Compound; Symmetry; System; Functional; Remark; A(¹³C) principal value (smallest in magnitude) [MHz]; Middle principal component of the carbon-13 HFC tensor (ordered by magnitude) [MHz]; ¹³C hyperfine tensor eigenvalue with the largest absolute value [MHz]; Core contribution to A_iso(¹³C) [MHz]
4H-silicon carbide; P6_3mc, #186; As–H complex (As(Si)–H(i)), 4H polytype, charge +1, spin 1/2, on the quasi-cubic site of Si, about Cs symmetry, nucleus: C with 3 Si at 1.89 to 1.91 Å and 1 As at 1.92 Å, 1.92 Å from the atom with the most spin, mean of 2 alike; HSE06 hybrid DFT; this charge is never the stable one; 8.49; 8.81; 27.1; -5.63